DFT results

Within HSE06, AlMoCo₇Ta₃ (No. 156) is found to have a total magnetic moment per atom of 1.25 μ_B/atom. Al₃Ga₄P₂As₅ (No. 44) was studied in GFN1-xTB (tight binding), where its average volume per atom equals 22.6 Å³/atom. Within r²SCAN, Ga₂AuAgSe₈ (No. 2) is found to have a ρ_calc of 6.609 g/cc, a mean NN distance of 2.474 angstrom, a lattice constant a of 6.296 angstrom, a lattice constant b of 6.513 angstrom, a unit-cell edge length c of 7.662 angstrom and an average distance from the Se site to its first coordination shell of 2.790 angstrom. Ga₂In₂ScN₅ (No. 160) was studied in r²SCAN, where its average volume per atom equals 13.7 Å³/atom. PtSmGe (No. 63) was studied in PBEsol, where its N(E) within ~0.4 eV of EF equals 2.760 states/eV per atom and its highest spin moment of any atom equals 5.511 μ_B. Within HSE06, Ga₂Sc₆N (No. 225) is found to have a N(E) within ~0.2 eV of EF of 0.765 states/eV per atom, an isotropic shear modulus μ (Hill approximation) of 57.56 GPa, a Hill-averaged Young's modulus of 141.0 GPa, a stiffness matrix element C11 of 143.7 GPa, a stiffness matrix element C12 of 56.45 GPa and a stiffness matrix element C44 of 69.31 GPa. Within rMS-RPBEl, AlHf₄C₂Te (No. 187) is found to have a N(E) within ~0.2 eV of EF of 0.210 states/eV per atom. CaAg₂GeS₂Se₂ (No. 42) was studied in mBEEF, where its theoretical direct band gap equals 1.633 eV. WY₂ (No. 139) (at 4 GPa) was studied in SevenNet-0 (machine-learned potential) (remark: without LO-TO splitting), where its top zone-centre optical mode equals 179 cm⁻¹. Within PBEsol, Ga₇As₄Sb₃ (No. 146) is found to have a Debye temperature ΘD from the average sound velocity of 293.8 K. Co₅Ta₃ (No. 65) was studied in PBEsol, where its average volume per atom equals 12.7 Å³/atom. Co7Al (Fm-3m) (+1.6% biaxial strain in the (001) plane) was studied in PBEsol, where its total magnetic moment per atom equals 1.23 μ_B/atom. AlAg₆Co (No. 123) was studied in PBEsol, where its N(E) within ~0.4 eV of EF equals 0.596 states/eV per atom and its highest spin moment of any atom equals 1.665 μ_B. Within HSE06, rocksaline MoMgN₂ (-0.5% uniaxial strain along [11-20]) is found to have a theoretical direct band gap of 2.436 eV, a direction-averaged hole mass mh (harmonic mean) of 0.414 m0, an E(ε) − E(0) of 0.441 meV per atom and a uniaxial stress (tension positive) of -2.741 GPa. RhNi3Ag2 (Amm2) was studied in BEEF-vdW, where its total magnetic moment per atom equals 0.40 μ_B/atom. Within LDA, ordered ScSi₀.₂₅Ge₀.₇₅ (No. 2) (P-1 order with 50% unlike pairs) (remark: doubtful: it includes the strain energy of another functional's geometry) is found to have a heat of formation of -0.93 eV per atom. Within r²SCAN, Pb₂Co₄Y₂La (No. 12) is found to have a total magnetic moment per atom of 0.47 μ_B/atom. Within PBEsol, Ge₃Si₄C₃ (No. 8) (+0.5% biaxial strain in the (100) plane) is found to have a N(E) within ~0.2 eV of EF of 0.110 states/eV per atom, an E(ε) − E(0) of 0.266 meV per atom and an average in-plane stress (tensile positive) of 0.685 GPa. Within PBEsol+SOC, FeBa₃Sb₂O₆ (No. 164) is found to have a N(E) within ~0.4 eV of EF of 0.452 states/eV per atom, a highest spin moment of any atom of 3.557 μ_B and a largest single-atom μ_orb (magnitude) of 0.194 μ_B. Hg₂Mg₄STe₅ (No. 156) was studied in HSE06, where its average volume per atom equals 25.6 Å³/atom. C8H8N2O2 (C2/c) was studied in PBEsol+D3(BJ), where its electron effective mass equals 2.34 m0. Within HSE06, SnMnS₄ (No. 10) (spins alternating (100) planes) is found to have a total magnetic moment per atom of 0.00 μ_B/atom. Within PBEsol+D3(BJ), Hg₆S₄SeTe (No. 156) (remark: doubtful: it includes the strain energy of another functional's geometry) is found to have a heat of formation of -0.14 eV per atom. Fe2AlSe2 (I4/mmm) was studied in PET-OMat-S (machine-learned potential), where its frequency of the lowest Γ-point optical mode (negative values denote imaginary frequencies) equals -61.55 cm⁻¹. ZnMg₃Se₃Te (No. 25) was studied in WC (remark: doubtful: it includes the strain energy of another functional's geometry), where its heat of formation equals -0.99 eV per atom. Within r²SCAN, Ir₄MnTa₃ (No. 65) is found to have a heat of formation of -0.61 eV per atom. Ni₈Pt₃Fe (No. 10) (-3% biaxial strain in the (100) plane) was studied in PBEsol, where its average volume per atom equals 11.4 Å³/atom. V₂CuO₆ (No. 2) was studied in optB86b-vdW+U, where its theoretical energy gap equals 1.86 eV. Within PBEsol, ordered Hf₀.₅Ti₀.₅Ag₅ (No. 139) (+0.5% uniaxial strain along [001]) is found to have an average volume per atom of 16.9 Å³/atom. Within r²SCAN+D3(BJ), C7H4BrNS (P21) (at 1.5 GPa) is found to have an electron effective mass of 1.81 m0. Al₃Ga₅Te₃Se₅ (No. 156) (at 2 GPa) was studied in M06-SX, where its theoretical energy gap equals 1.04 eV. Within HSE06, Sn₄LaCa (No. 216) is found to have a theoretical energy gap of 0.00 eV.